First-principles data

When an O atom (bonded to 2 In and 2 Zn; 3.74 Å from the defect) at interstitial H (charge -1; as a hydroxyl; nearest metals Ga at 2.5 Å, Zn at 2.6 Å, Zn at 2.7 Å, In at 2.7 Å and Zn at 2.8 Å) in a-InGaZnO4 (cooling rate 270 K/ps) is calculated with r²SCAN (remark: such values missed their lab check; a learned potential made the glass; it may ionize in a larger cell; metals trap two of the electrons, and in HSE06 such forms are almost never as stable as charge +1; includes a lasting rearrangement of the glass), the quadrupole coupling C_Q of ¹⁷O is 2.77 MHz and the field-gradient asymmetry η is 0.57.